First-principles data

PET-OMAD-S (machine-learned potential) gives ZrSi5N8 (I-4) (+1.5% biaxial strain in the (001) plane) a volume per atom of 10.6 Å^3/atom.
DFT (PBEsol) predicts that HfZrO4 (P-4m2) has an E_f of -3.53 eV per atom.